Computed values

| Crystal | System | Method | Displacement of Pd from the lattice site [Å] |
|---|---|---|---|
| hexagonal GaN | Pd dopant on a Ga site, neutral, 3 unpaired electrons | r²SCAN | 0.01 |